Simulation summary

compound; space group; functional; result; expt.
AgSn2Se3; C2/m; r²SCAN+rVV10; "mass per unit volume 6.71 g/cm3; E_coh 3.40 eV per atom; DOS(E_F) 0.417 per eV per atom"; -
Ge₂Sb₂Ti₅; Cmce; r²SCAN; "mass per unit volume 6.43 g/cm3; formation energy with respect to competing phases -3 meV/atom; E_coh 4.70 eV per atom; DOS(E_F) 0.56 per eV per atom"; -
W3Co3N; Fd-3m; r²SCAN; "mass per unit volume 14.82 g/cm3; formation energy with respect to competing phases 81 meV/atom; E_coh 6.18 eV per atom; DOS(E_F) 0.58 per eV per atom"; -
Ba4Nb2O9; P-62m; r²SCAN; "mass per unit volume 5.61 g/cm3; E_coh 6.24 eV per atom"; -
BS₃Y₄; Cmmm; PBEsol; "mass per unit volume 4.77 g/cm3; formation energy with respect to competing phases 28 meV/atom; DOS(E_F) 0.31 per eV per atom"; -
copper titanium oxide (Cu₃TiO₄); P2/m; r²SCAN+U; "mass per unit volume 5.45 g/cm3; formation energy with respect to competing phases 40 meV/atom"; -
silver(I) nitrate (AgNO₃); R3c; rev-vdW-DF2; "mass per unit volume 4.42 g/cm3; formation energy with respect to competing phases -39 meV/atom"; AgNO3 (Pbca): density = 4.35 g/cm³ (298 K)
cadmium pyrotantalate (Cd₂Ta₂O₇); Fd-3m; r²SCAN; "mass per unit volume 8.27 g/cm3; formation energy with respect to competing phases -24 meV/atom; E_coh 5.95 eV per atom"; -
Mg-Zr-Sn compound Mg₂ZrSn; P4/nmm; r²SCAN; "mass per unit volume 4.66 g/cm3; formation energy with respect to competing phases 222 meV/atom; E_coh 3.20 eV per atom; DOS(E_F) 0.39 per eV per atom"; -
lithium manganese oxide (LiMn₁₆O₃₂); Pm; r²SCAN+U; "mass per unit volume 4.27 g/cm3; formation energy with respect to competing phases 17 meV/atom"; -
Sm-Zr-Sn compound SmZrSn; P4/nmm; r²SCAN; "mass per unit volume 7.31 g/cm3; formation energy with respect to competing phases -9 meV/atom; DOS(E_F) 0.52 per eV per atom"; -
barium lanthanum oxide (Ba₄LaO₅); I4; r²SCAN+rVV10; "mass per unit volume 6.38 g/cm3; formation energy with respect to competing phases 18 meV/atom; E_coh 5.63 eV per atom; DOS(E_F) 0.21 per eV per atom"; -
Dy3BiO4Cl4; Amm2; r²SCAN+rVV10; "mass per unit volume 7.29 g/cm3; formation energy with respect to competing phases -3 meV/atom"; -
zinc-blende beryllium polonide; -; r²SCAN; "mass per unit volume 7.16 g/cm3; formation energy with respect to competing phases -115 meV/atom; E_coh 3.11 eV per atom"; density = 7.3 g/cm³ (sphalerite)
sodium magnesium fluoride (Na₂Mg₃F₈); Cmcm; r²SCAN+rVV10; "mass per unit volume 3.04 g/cm3; formation energy with respect to competing phases 58 meV/atom; E_coh 4.70 eV per atom"; -
rhodium zinc arsenide (Rh₄Zn₃As); Im-3m; r²SCAN; "mass per unit volume 10.57 g/cm3; formation energy with respect to competing phases 32 meV/atom; E_coh 4.11 eV per atom; DOS(E_F) 0.24 per eV per atom"; -